Calculated properties

| crystal | space group | system | theory | remark | surface energy per unit area [J/m^2] | experiment |
|---|---|---|---|---|---|---|
| zircon-type HfO<sub>4</sub>Si | - | (110) facet, 4.6 Å thick film | PW91 | doubtful: it includes the strain energy of another functional's geometry | 1.20 | - |
| dhcp Pd | - | (0001) facet, 4.5 Å thick film | MEAM (force field) | - | 1.41 | Pd (fcc, Fm-3m): mean surface energy 2.1 J/m² |
| monoclinic ordered In<sub>0.5</sub>Ga<sub>0.5</sub>N | #8 | (010) facet, 8.5 Å thick film | PBE | - | 1.31 | - |
| rocksalt CSc | #225 | (001) facet, 9.3 Å thick film | PET-OMAD-S (machine-learned potential) | - | 1.38 | - |
| orthorhombic AsGa<sub>2</sub>N | #31 | (100) facet, 5.4 Å thick film | PBEsol | - | 0.80 | - |
| SnSiO4 | P-421m | (001) surface, 11.9 Å film | PBE+D3(BJ) | doubtful: it includes the strain energy of another functional's geometry | 2.66 | - |
| TaNb2CN2 | Immm | (010) surface, 8.8 Å film | LDA | - | 1.64 | - |
| cubic Mo | #229 | (001) facet, 4.7 Å thick film | LDA | doubtful: it includes the strain energy of another functional's geometry | 3.91 | Mo (bcc, Im-3m): mean surface energy 2.2 J/m² |